Calculated properties

With an index that was given by hand, we obtain for yttrium molybdenum nitride (YMoN3) in #15 (gap: HSE06, wavelength: 633, pitch: 285, height: 316) (remark: with an index that was given by hand) a flat-lens zone efficiency η under 633 nm illumination of 66 %, a Re(ñ) of the film at 633 nm of 2.60 and an extinction coefficient k of the film at 633 nm of 0.00.